First-principles data

Cr₂MoO₉ (space group P4/mmm), pressurized to 5 GPa / DFT-PBEsol (remark: doubtful) / density of states within about 0.4 eV of the Fermi level: 0.467 states/eV per atom
SiC (carborundum) (space group I4̄m2), biaxial ε∥ = -1%, (001) plane / Tersoff (force field) / energy relative to the unstrained cell: 1.961 meV/atom / mean in-plane stress, positive in tension: -2.957 GPa
CoGe (cobalt monogermanide) (space group P6₃/mmc) / DFT (LDA) / volume: 15.4 Å³/atom
AlSe (aluminium monoselenide), 2D form, uniaxial strain εxx = -0.75%, x ∥ shortest lattice vector / DFT (LDA) / mean electron effective mass: 0.35 m_e
C11b molybdenum digermanide, applied [100]–[001] shear of +3.6% / DFT-PBEsol / computed band gap: 0.00 eV; vs experiment: unstrained MoGe2 (phase not stated): band gap = 0 eV (metallic, no gap)
PdPtCo₂O₄ (space group C2/m), +2% equibiaxial strain in (010), other strain components zero / DFT (LDA) / mean distance to the nearest neighbour: 1.917 Å / shortest distance from Co to its first shell of neighbours: 1.880 Å / longest distance from Co to its first shell of neighbours: 1.902 Å
TiCd (space group P4/nmm) / DFT (LDA) (remark: doubtful: it includes the strain energy of another functional's geometry) / formation energy: -0.06 eV/atom
ZrGe₂SiS₈ (space group C2/m) / SevenNet-0 (machine-learned potential) (remark: doubtful: it relaxed to a cell whose proportions differ from the given one's by over 8%) / volume: 20.9 Å³/atom